{"compound": "rhombohedral YRbO2", "space_group": "R-3m", "system": "temperature: 300", "method": "r²SCAN", "phonon thermal conductivity κph in the direction where it is highest, from the Boltzmann equation with r2SCAN at 300 K [W/(m K)]": 9.21, "Tr(κL)/3 of the isotopically pure material at 300 K (BTE, r2SCAN functional) [W/(m K)]": 7.79, "fractional four-phonon contribution to the inverse lifetime of heat-carrying phonons at 300 K from Boltzmann transport theory at the r2SCAN level [%]": 13, "phonon mean free path at which the normalized cumulative κL reaches 0.5 (BTE with r2SCAN, T = 300 K) [nm]": 15.2}
{"compound": "columbite calcium metaniobate", "system": "temperature: 300", "method": "r²SCAN", "phonon thermal conductivity κph in the direction where it is highest, from the Boltzmann equation with r2SCAN at 300 K [W/(m K)]": 5.60, "Tr(κL)/3 of the isotopically pure material at 300 K (BTE, r2SCAN functional) [W/(m K)]": 3.85, "fractional four-phonon contribution to the inverse lifetime of heat-carrying phonons at 300 K from Boltzmann transport theory at the r2SCAN level [%]": 8, "phonon mean free path at which the normalized cumulative κL reaches 0.5 (BTE with r2SCAN, T = 300 K) [nm]": 17.2}
{"compound": "KSbTeO6", "space_group": "P312", "system": "temperature: 300", "method": "r²SCAN", "phonon thermal conductivity κph in the direction where it is highest, from the Boltzmann equation with r2SCAN at 300 K [W/(m K)]": 11.84, "minimum over directions of the r2SCAN lattice thermal conductivity (LTC) at 300 K [W/(m K)]": 1.21, "ratio of the largest to the smallest principal lattice thermal conductivity at 300 K calculated with r2SCAN": 9.8, "Tr(κL)/3 of the isotopically pure material at 300 K (BTE, r2SCAN functional) [W/(m K)]": 8.41, "r2SCAN average phonon linewidth-to-frequency ratio at 300 K [%]": 1.3, "coherence fraction κC/(κP + κC) at 300 K from r2SCAN BTE calculations [%]": 2}
{"compound": "hexagonal WTaCsN4", "space_group": "P63", "system": "temperature: 300", "method": "r²SCAN", "phonon thermal conductivity κph in the direction where it is highest, from the Boltzmann equation with r2SCAN at 300 K [W/(m K)]": 1.95, "300 K lattice thermal conductivity (LTC) in the lowest-κ direction from r2SCAN Boltzmann transport calculations [W/(m K)]": 1.18, "anisotropy factor κ_lat(max)/κ_lat(min) at T = 300 K from the BTE with the r2SCAN meta-GGA": 1.65, "Tr(κL)/3 of the isotopically pure material at 300 K (BTE, r2SCAN functional) [W/(m K)]": 1.44, "r2SCAN average phonon linewidth-to-frequency ratio at 300 K [%]": 6.7, "proportion of the phonon thermal conductivity due to interband tunnelling at 300 K in r2SCAN [%]": 27}
{"compound": "trigonal Zn2CaP2", "space_group": "P-3m1", "method": "r²SCAN", "phonon thermal conductivity κph in the direction where it is highest, from the Boltzmann equation with r2SCAN at 300 K [W/(m K)]": 7.08, "phonon mean free path at which the normalized cumulative κL reaches 0.5 (BTE with r2SCAN, T = 300 K) [nm]": 49.3, "Tr(κL)/3 of the isotopically pure material at 300 K (BTE, r2SCAN functional) [W/(m K)]": 6.53, "fractional four-phonon contribution to the inverse lifetime of heat-carrying phonons at 300 K from Boltzmann transport theory at the r2SCAN level [%]": 7, "bulk-normalised phonon thermal conductivity κph/κph,bulk at grain size d = 50 nm and T = 300 K (r2SCAN) [%]": 51}
{"compound": "FeAsTe", "space_group": "P21/c", "system": "temperature: 300", "method": "r²SCAN", "phonon thermal conductivity κph in the direction where it is highest, from the Boltzmann equation with r2SCAN at 300 K [W/(m K)]": 19.32, "Tr(κL)/3 of the isotopically pure material at 300 K (BTE, r2SCAN functional) [W/(m K)]": 18.25, "fractional four-phonon contribution to the inverse lifetime of heat-carrying phonons at 300 K from Boltzmann transport theory at the r2SCAN level [%]": 2, "phonon mean free path at which the normalized cumulative κL reaches 0.5 (BTE with r2SCAN, T = 300 K) [nm]": 93.0, "lattice thermal conductivity κa at 300 K from r2SCAN BTE calculations [W/(m K)]": 17.45, "κph(300 K) parallel to b from the Peierls–Boltzmann equation at the r²SCAN level [W/(m K)]": 18.14}
{"compound": "rhombohedral YKO2", "space_group": "R-3m", "system": "temperature: 300", "method": "r²SCAN", "phonon thermal conductivity κph in the direction where it is highest, from the Boltzmann equation with r2SCAN at 300 K [W/(m K)]": 10.94, "Tr(κL)/3 of the isotopically pure material at 300 K (BTE, r2SCAN functional) [W/(m K)]": 8.90, "fractional four-phonon contribution to the inverse lifetime of heat-carrying phonons at 300 K from Boltzmann transport theory at the r2SCAN level [%]": 9, "phonon mean free path at which the normalized cumulative κL reaches 0.5 (BTE with r2SCAN, T = 300 K) [nm]": 18.8}
{"compound": "Mg2Pt3O8", "space_group": "R-3m", "method": "r²SCAN", "phonon thermal conductivity κph in the direction where it is highest, from the Boltzmann equation with r2SCAN at 300 K [W/(m K)]": 26.20, "phonon mean free path at which the normalized cumulative κL reaches 0.5 (BTE with r2SCAN, T = 300 K) [nm]": 77.5, "Tr(κL)/3 of the isotopically pure material at 300 K (BTE, r2SCAN functional) [W/(m K)]": 21.53, "fractional four-phonon contribution to the inverse lifetime of heat-carrying phonons at 300 K from Boltzmann transport theory at the r2SCAN level [%]": 7}
{"compound": "Ho2VO4(PO4)", "space_group": "I-4m2", "method": "r²SCAN", "phonon thermal conductivity κph in the direction where it is highest, from the Boltzmann equation with r2SCAN at 300 K [W/(m K)]": 9.38, "phonon mean free path at which the normalized cumulative κL reaches 0.5 (BTE with r2SCAN, T = 300 K) [nm]": 49.9, "Tr(κL)/3 of the isotopically pure material at 300 K (BTE, r2SCAN functional) [W/(m K)]": 8.01, "fractional four-phonon contribution to the inverse lifetime of heat-carrying phonons at 300 K from Boltzmann transport theory at the r2SCAN level [%]": 5}
{"compound": "monoclinic TiGa2ZnN4", "space_group": "Pc", "method": "r²SCAN", "phonon thermal conductivity κph in the direction where it is highest, from the Boltzmann equation with r2SCAN at 300 K [W/(m K)]": 56.91, "phonon mean free path at which the normalized cumulative κL reaches 0.5 (BTE with r2SCAN, T = 300 K) [nm]": 349.5, "Tr(κL)/3 of the isotopically pure material at 300 K (BTE, r2SCAN functional) [W/(m K)]": 56.77, "fractional four-phonon contribution to the inverse lifetime of heat-carrying phonons at 300 K from Boltzmann transport theory at the r2SCAN level [%]": 4}
{"compound": "orthorhombic DyCsSiS4", "space_group": "P212121", "system": "temperature: 300", "method": "r²SCAN", "phonon thermal conductivity κph in the direction where it is highest, from the Boltzmann equation with r2SCAN at 300 K [W/(m K)]": 1.22, "Tr(κL)/3 of the isotopically pure material at 300 K (BTE, r2SCAN functional) [W/(m K)]": 0.84, "fractional four-phonon contribution to the inverse lifetime of heat-carrying phonons at 300 K from Boltzmann transport theory at the r2SCAN level [%]": 14, "phonon mean free path at which the normalized cumulative κL reaches 0.5 (BTE with r2SCAN, T = 300 K) [nm]": 10.9}
{"compound": "tetragonal zinc fluoride (ZnF2)", "space_group": "I4/m", "system": "temperature: 300", "method": "r²SCAN", "phonon thermal conductivity κph in the direction where it is highest, from the Boltzmann equation with r2SCAN at 300 K [W/(m K)]": 7.79, "minimum over directions of the r2SCAN lattice thermal conductivity (LTC) at 300 K [W/(m K)]": 2.92, "ratio of the largest to the smallest principal lattice thermal conductivity at 300 K calculated with r2SCAN": 2.7, "Tr(κL)/3 of the isotopically pure material at 300 K (BTE, r2SCAN functional) [W/(m K)]": 4.57, "mean ratio of phonon line width to phonon frequency at 300 K (DFT-BTE, r2SCAN) [%]": 3.8, "phonon mean free path at which the normalized cumulative κL reaches 0.5 (BTE with r2SCAN, T = 300 K) [nm]": 26.0}
{"compound": "cubic Al3Tl4Ge3O12Cl", "space_group": "P-43n", "system": "temperature: 300", "method": "r²SCAN", "phonon thermal conductivity κph in the direction where it is highest, from the Boltzmann equation with r2SCAN at 300 K [W/(m K)]": 0.92, "Tr(κL)/3 of the isotopically pure material at 300 K (BTE, r2SCAN functional) [W/(m K)]": 0.92, "fractional four-phonon contribution to the inverse lifetime of heat-carrying phonons at 300 K from Boltzmann transport theory at the r2SCAN level [%]": 13, "phonon mean free path at which the normalized cumulative κL reaches 0.5 (BTE with r2SCAN, T = 300 K) [nm]": 3.0}
{"compound": "trigonal Th2N2S", "space_group": "P-3m1", "system": "temperature: 300", "method": "r²SCAN", "phonon thermal conductivity κph in the direction where it is highest, from the Boltzmann equation with r2SCAN at 300 K [W/(m K)]": 20.31, "300 K lattice thermal conductivity (LTC) in the lowest-κ direction from r2SCAN Boltzmann transport calculations [W/(m K)]": 10.53, "anisotropy factor κ_lat(max)/κ_lat(min) at T = 300 K from the BTE with the r2SCAN meta-GGA": 1.93, "Tr(κL)/3 of the isotopically pure material at 300 K (BTE, r2SCAN functional) [W/(m K)]": 17.08, "mean ratio of phonon line width to phonon frequency at 300 K (DFT-BTE, r2SCAN) [%]": 0.7, "coherence fraction κC/(κP + κC) at 300 K from r2SCAN BTE calculations [%]": 0.0}
{"compound": "rhombohedral barium hexafluoronickelate(IV) (BaNiF6)", "space_group": "R-3", "system": "temperature: 300", "method": "r²SCAN", "phonon thermal conductivity κph in the direction where it is highest, from the Boltzmann equation with r2SCAN at 300 K [W/(m K)]": 4.98, "minimum over directions of the r2SCAN lattice thermal conductivity (LTC) at 300 K [W/(m K)]": 2.35, "ratio of the largest to the smallest principal lattice thermal conductivity at 300 K calculated with r2SCAN": 2.1, "Tr(κL)/3 of the isotopically pure material at 300 K (BTE, r2SCAN functional) [W/(m K)]": 3.25, "r2SCAN average phonon linewidth-to-frequency ratio at 300 K [%]": 2.0, "fractional four-phonon contribution to the inverse lifetime of heat-carrying phonons at 300 K from Boltzmann transport theory at the r2SCAN level [%]": 23}
{"compound": "Ruddlesden–Popper TiLaLiO4", "system": "temperature: 300", "method": "r²SCAN", "phonon thermal conductivity κph in the direction where it is highest, from the Boltzmann equation with r2SCAN at 300 K [W/(m K)]": 7.40, "Tr(κL)/3 of the isotopically pure material at 300 K (BTE, r2SCAN functional) [W/(m K)]": 6.59, "fractional four-phonon contribution to the inverse lifetime of heat-carrying phonons at 300 K from Boltzmann transport theory at the r2SCAN level [%]": 8, "phonon mean free path at which the normalized cumulative κL reaches 0.5 (BTE with r2SCAN, T = 300 K) [nm]": 11.9}